First-principles data

According to r²SCAN-L, Ge substituting for O (next to 2 Mg and 2 Mo) in Mg2Mo3O8 (P63mc) (1 in 16) (remark: doubtful: the cell's symmetry or starting geometry may have kept it from a lower structure) has a density of states within about 0.4 eV of the Fermi level of 0.259 states/eV per atom. At the vdW-DF2 level, Nb substituting for Ti in Heusler TiCo₂Ga (1 in 8) shows a density of states within about 0.4 eV of the Fermi level of 0.572 states/eV per atom, a spin polarisation near the Fermi level of 45.12 %, a net spin moment of the cell of 8.956 μB and a largest spin moment on one atom of 0.629 μB. At the PBEsol level, Ca3 N3 W1 (P6₃/m) shows a density of states within about 0.4 eV of the Fermi level of 0.510 states/eV per atom. At the PBEsol level, a neutral vacant In site (site 1 of 3) in Al5 In3 P6 Sb2 (Cm) (48-atom cell) shows a density of states within about 0.4 eV of the Fermi level of 0.179 states/eV per atom. According to LDA, Cd substituting for Si in C40 titanium disilicide (5.56% Cd) has a density of states within about 0.4 eV of the Fermi level of 0.519 states/eV per atom. According to PBEsol, Mo1 O4 Sr2 (Fmmm) has a density of states within about 0.4 eV of the Fermi level of 0.365 states/eV per atom. At the r²SCAN level, a neutral Ni antisite on the B site in B2 Hf1 Ni2 (I4/mmm) (25-atom cell) shows a density of states within about 0.4 eV of the Fermi level of 0.546 states/eV per atom. At the HSE06 level, D03 Fe₃Ga (Fm3̄m) (remark: doubtful: the average over energy may be far from the value at the Fermi level itself, and can even change the other way) shows a density of states within about 0.4 eV of the Fermi level of 0.425 states/eV per atom and a spin polarisation near the Fermi level of -48.77 %. According to HSE06, Al4 Fe1 La1 (Pmma) has a density of states within about 0.4 eV of the Fermi level of 0.426 states/eV per atom. At the r²SCAN level, a neutral Mo antisite on the Ta site (next to 2 Mo, 2 Ta and 4 W) in Mo2 Ta3 W3 (Amm2) (32-atom cell) shows a density of states within about 0.4 eV of the Fermi level of 0.514 states/eV per atom. At the PBEsol level, Al1 Mo2 Ti1 (F4̄3m) shows a density of states within about 0.4 eV of the Fermi level of 0.897 states/eV per atom. According to v2-sregTM, Mn substituting for Ti in Al1 C1 Ta1 Ti1 (P6̄m2) (1 in 8) has a density of states within about 0.4 eV of the Fermi level of 0.362 states/eV per atom, a spin polarisation near the Fermi level of 2.86 %, a net spin moment of the cell of 2.155 μB and a largest spin moment on one atom of 2.492 μB.